At the r²SCAN level, ZrPd9Sn2 (P4/mmm) shows a lightness (L*) of 84, a color coordinate a* of -6, a CIELAB b* (+ yellow, − blue) of 4 and a CIELAB chroma C* of 7.